Simulation summary

r2SCAN+U predicts that tavorite-type Fe(SO₄)F (space group C2/c, #15) has a n(F 2p) per atom summed over filled states of 5.7 and a DOS-weighted average of E − E_VBM over occupied F 2p states of -3.11 eV. DFT-r2SCAN predicts that Mg3ZnAl3Ge2 (space group P-62m) has a R at λ = 450 nm of 70 %, a R at λ = 550 nm of 62 %, a R at λ = 633 nm of 60 % and a R at λ = 650 nm of 60 %. r2SCAN shifted to the HSE06 gap predicts that monoclinic Ba₂GeO₄ (space group P2₁/c, #14) has an absorption threshold for vertical transitions at α = 1 μm⁻¹ of 6.03 eV, a theoretical blueshift of the absorption onset from the bandgap of 0.21 eV, an absorption threshold for vertical transitions at α = 10 μm⁻¹ of 6.78 eV, a direct contribution to the absorption coefficient at 589 nm of 0.00 per μm and a η_max of an ideal 0.5 μm thick solar cell (direct transitions only) of 0.0 %. r2SCAN+rVV10 predicts that monoclinic Rb₂SnAsH (space group P2₁/m, #11) has a Vzz at the H nucleus of 0.64 ×10²¹ V/m², an asymmetry parameter of the electric field gradient at H of 0.09, a H quadrupolar coupling magnitude of 0.044 MHz and a maximum hydrogen nuclear quadrupole resonance (NQR) frequency of 0.034 MHz. DFT-r2SCAN gives MnCoAl2 (space group P4/mmm) a wavelength of the reflectance dip of 690 nm and a reflectance at the dip of 47 %. DFT-r2SCAN predicts that rhombohedral Ti₂Pt₃Cu₃ (space group R32, #155) has an imaginary part of the interband dielectric function at 3 eV of 21 and an imaginary part of the interband dielectric function at 5 eV of 9.2. r2SCAN+U gives monoclinic Ba₂CaCuSb₂F₁₄ (space group C2/c, #15) a magnetic moment per atom of 0.05 μ_B/atom. r2SCAN+rVV10 predicts that orthorhombic Rb₂Al₂Si₃S₁₀ (space group Fdd2, #43) has a ⟨V_Bader⟩(Rb) of 29.5 Å^3, a ⟨V_Bader⟩(Al) of 5.3 Å^3, a ⟨V_Bader⟩(Si) of 5.8 Å^3 and a ⟨V_Bader⟩(S) of 33.7 Å^3. DFT-HSE06 gives triclinic C₁₃HF₉N₂ (space group P1̄, #2) a theoretical minimum direct band gap of 3.99 eV and a theoretical band gap including spin-orbit coupling of 3.99 eV. DFT-r2SCAN predicts that tetragonal LaNiSb₂ (space group I4/mmm, #139) has a DOS at EF with SOC of 0.67 per eV per atom. DFT-r2SCAN gives orthorhombic Cr₆RuRh₅ (space group Immm, #71) a V/N of 13.6 Å³ per atom. DFT-r2SCAN gives tetragonal Ni₄PdPt₄ (space group I4/mmm, #139) a real relative permittivity (n² − k²) at 633 nm of -18 and a dielectric loss factor ε″ at 633 nm wavelength of 24. DFT-r2SCAN gives monoclinic BaCu₃Si₂ (space group C2/m, #12) a Vzz at the Ba nucleus of -9.85 ×10²¹ V/m², an asymmetry parameter of the electric field gradient at Ba of 0.33, a Ba quadrupolar coupling magnitude of 56.2 MHz and a maximum barium nuclear quadrupole resonance (NQR) frequency of 28.6 MHz. DFT-r2SCAN predicts that monoclinic PdP₃O₉ (space group Cc, #9) has a V/N of 12.4 Å³ per atom. r2SCAN+rVV10 gives orthorhombic PdIn₁₀S₁₀ (space group Pbam, #55) an electron band mass of 0.16 m0. r2SCAN+U gives trigonal LaCr(PO₄)₂ (space group P3̄, #147) an average Bader charge of La of 2.30 e, an average Bader charge of Cr of 2.00 e, an average Bader charge of P of 3.89 e and an average Bader charge of O of -1.51 e.